Simulation summary

With r2SCAN, we obtain for PtIn4 (space group I4/mmm, no. 139) an average QTAIM charge of Pt of -1.28 e and an average QTAIM charge of In of 0.32 e.
Calculations on HfTiN2 (space group P63/mmc, no. 194) with r2SCAN yield an average QTAIM charge of Hf of 2.20 e, an average QTAIM charge of Ti of 1.59 e and an average QTAIM charge of N of -1.89 e.
Calculations on Li3Pb2Br7 (space group Cmc21, no. 36) with r²SCAN+rVV10 yield an average QTAIM charge of Li of 0.91 e, an average QTAIM charge of Pb of 1.21 e and an average QTAIM charge of Br of -0.73 e.
Calculations on Na2NiV2O4F6·2H2O (space group P21/c, no. 14) with r²SCAN+U yield an average QTAIM charge of Na of 0.91 e, an average QTAIM charge of Ni of 1.45 e, an average QTAIM charge of V of 2.40 e, an average QTAIM charge of O of -1.02 e, an average QTAIM charge of H of 0.64 e and an average QTAIM charge of F of -0.75 e.
With r2SCAN, we obtain for LaHf2Ir2 (space group I4/mmm) an average QTAIM charge of La of 1.48 e, an average QTAIM charge of Hf of 1.44 e and an average QTAIM charge of Ir of -2.18 e.
Calculations on Fr2PtSb (space group Amm2, no. 38) with r²SCAN+rVV10 yield an average QTAIM charge of Fr of 0.70 e, an average QTAIM charge of Pt of -0.92 e and an average QTAIM charge of Sb of -0.47 e.
Calculations on CrCoGe (space group Pnma, no. 62) with r2SCAN yield an average QTAIM charge of Cr of 0.87 e, an average QTAIM charge of Co of -0.37 e and an average QTAIM charge of Ge of -0.50 e.
Calculations on TlNdSe2 (space group R-3m, no. 166) with r²SCAN+rVV10 yield an average QTAIM charge of Tl of 0.57 e, an average QTAIM charge of Nd of 1.86 e and an average QTAIM charge of Se of -1.22 e.